Computed values

| Crystal | System | Method | Remark | Result |
|---|---|---|---|---|
| amorphous WO3 with 4.1 OH per nm² (a model of tungsten's native oxide) | reaction O-H* + MoO2Cl2 → O-MoO2Cl* + HCl at a full inhibitor layer of 3-hexyne (bound by hexyne + H* → C6H11*; 2.7 per nm²), less one molecule per cell,, 1.46 nm² cell | optB88-vdW//r²SCAN+rVV10 | not checked against measurements; one patch of a glass that a learned potential made; the top may be a constrained point on the way into the layer | energy of the transition state with respect to the separated reactants -0.21 eV; ΔE‡ (from the adsorbed state) 0.51 eV; ΔE‡ shift of the TS level by the inhibitor (inhibited − uninhibited, best site on each) 0.07 eV |
| bare Ru(0001) | tris(tert-butoxy)(hydroxy)silane adsorbed on a full inhibitor layer of aniline (bound by aniline → C6H6N* + ½ H2; 1.9 per nm²), 1.57 nm² cell | transition-state theory on rev-vdW-DF2//r²SCAN+rVV10 | not checked against measurements; with estimated vibrations | Arrhenius activation energy Ea,des for desorption of the intact molecule, T = 250 °C 1.25 eV; log10[k_des,mol (s⁻¹)] at 150 °C 4.7; log10[k_des,mol (s⁻¹)] at 250 °C 7.6; log10[k_des,mol (s⁻¹)] at 350 °C 9.5 |
| bare C54-TiSi2(001) | H2O adsorbed on a full inhibitor layer of trimethoxy(propyl)silane (bound by Si(nPr)(OMe)3 → SiC5H13O2* + CH3O*; 1.3 per nm²), 1.57 nm² cell, gas at 10 Pa | transition-state theory on r²SCAN+rVV10 | this method missed its lab check on layers' densities and losses; the slab has a lower form | log₁₀ of the equilibrium fractional surface coverage of the undissociated molecule at 250 °C, reactions excluded -3.2 |
| low-cristobalite SiO₂(101) carrying 4.9 surface-bound Cl per nm² | reaction Cl* + Hf(MeCp)2Me(OMe) → Me* + Hf(MeCp)2Cl(OMe) (Hf(MeCp)2Me(OMe) = methoxo(methyl)bis(methylcyclopentadienyl)hafnium), 1.63 nm² supercell | r²SCAN+rVV10 | - | dTS(Hf–Cl) of the bond formed in the reaction 3.56 Å; dTS(C–Si) of the bond formed in the reaction 1.95 Å; Cl–Si separation at the saddle point for the bond that breaks 2.27 Å; lower bound on the imaginary frequency along the reaction coordinate at the transition state 24 cm^-1 |
| pristine TiN(100) | (1,3-cyclohexadiene)(p-cymene)ruthenium adsorbed on a full inhibitor layer of butanethiol (bound by BuSH → C4H9S* + ½ H2; 5.6 per nm²), less one molecule per cell,, 1.78 nm² supercell | transition-state theory on r²SCAN+rVV10 | not checked against measurements; the reference layer relaxed to a lower form; with estimated vibrations | log10[k_des,mol (s⁻¹)] at 150 °C 12.1 |
| clean Cu(111) surface | reaction Ta(NtBu)(NMe2)3 → C10H26N4Ta* + H* (by C-H scission; Ta(NtBu)(NMe2)3 = (tert-butylimido)tris(dimethylamido)tantalum) at a full inhibitor layer of butanethiol (bound by BuSH → C4H9S* + ½ H2; 6.1 per nm²), 1.48 nm² supercell, gas pressure 10 Pa | transition-state theory on optB88-vdW//r²SCAN+rVV10 | not checked against measurements; a surface atom is drawn up, over an unknown barrier; from a constrained structure, not a true saddle; the final products' energy is unknown; with estimated vibrations | log10 of the site-normalized net reaction rate in s⁻¹ at 150 °C, with competing channels neglected -39.1; log10 of the site-normalized net reaction rate in s⁻¹ at 250 °C, with competing channels neglected -32.6; log10 of the site-normalized net reaction rate in s⁻¹ at 350 °C, with competing channels neglected -28.1 |
| O-precovered W(110) (θ = 0.5 ML, threefold hollows, 2×1 structure) | HfCl4 adsorbed on a full inhibitor layer of (dimethylamino)trimethylsilane (bound by SiMe3(NMe2) → SiC3H9* + C2H6N*; 1.2 per nm²), less one molecule per cell,, 1.70 nm² supercell, gas pressure 10 Pa | transition-state theory on optB88-vdW//r²SCAN+rVV10 | not checked against measurements; with estimated vibrations | log₁₀ of the equilibrium fractional surface coverage of the undissociated molecule at 250 °C, reactions excluded 0.0 |
| chlorinated m-HfO₂(1̄11) (2.3 terminal Cl/nm², 6.9 bridging Cl/nm²) | reaction Cl* + RuO4 → RuO4Cl* (bound by one of its O in the place of that Cl), 1.31 nm² supercell | r²SCAN+rVV10 | includes the strain of a crowded layer | net Bader charge of the reacting Hf atom at the TS 2.71 e; net Bader charge of the reacting Cl atom at the TS -0.49 e; net Bader charge of the reacting Ru atom at the TS 2.36 e; net Bader charge of the reacting O atom at the TS -0.96 e |
| clean distorted cubic-phase TaN(100) | reaction Ru(dmbd)(CO)3 → RuC9H10O3* (in which its C bonds to the surface's N; Ru(dmbd)(CO)3 = tricarbonyl(2,3-dimethylbutadiene)ruthenium), 1.54 nm² supercell | r²SCAN+rVV10 | this method missed its lab check on barriers; a structure isn't fully relaxed; the ideal slab's distortion is peculiar to this cell | energy of the transition state with respect to the separated reactants -1.93 eV |
| Si₃N₄ (amorphous, 4.3 F and 4.3 NH per nm² of surface) | reaction Hf(OtBu)4 → Hf(OtBu)3* + OtBu* (opening one of the surface's Si-N bonds; Hf(OtBu)4 = tetrakis(tert-butoxo)hafnium), 1.16 nm² supercell | optB88-vdW//r²SCAN+rVV10 | r2SCAN+rVV10 missed its lab check on barriers; a higher saddle may lie on the way; crowded by its periodic images; its edge-sharing tetrahedra may be unusually reactive; one patch of a glass that a learned potential made; the slab has a lower form | ΔE‡ (from the adsorbed state) 0.54 eV; energy of the transition state with respect to the separated reactants -1.07 eV |
| Al₂O₃ (amorphous, bare surface) | reaction SiMe3(NMe2) → SiC4H12N* + CH3* (SiMe3(NMe2) = (dimethylamino)trimethylsilane), 1.11 nm² supercell, gas pressure 10 Pa | transition-state theory on r²SCAN+rVV10 | this method missed its lab check on sticking probabilities; one patch of a glass that a learned potential made | log10 A (s⁻¹), reaction from the adsorbed state, 250 °C 11.7; lg(k/s⁻¹) for the reaction starting from the adsorbed state, 250 °C 2.6; log10 of the reverse rate constant in s⁻¹ at 250 °C -2.6; log10 of the site-normalised forward rate (s⁻¹) at 250 °C, reverse step neglected 2.6 |
| a-MoO₃ surface (4.1 OH nm⁻²) representing the native oxide of molybdenum | reaction Ru(EtCp)2 → C14H17Ru* + H* (by C-H scission; Ru(EtCp)2 = bis(ethylcyclopentadienyl)ruthenium) at a full inhibitor layer of acetic acid (bound by AcOH + OH* → C2H3O2* + H2O; 4.1 per nm²), 1.46 nm² supercell | r²SCAN+rVV10 | not checked against measurements; a structure isn't fully relaxed; its electronic state is in doubt; one patch of a glass that a learned potential made; other bonds change too; the reference layer relaxed to a lower form | ΔE‡ (from the adsorbed state) 0.58 eV |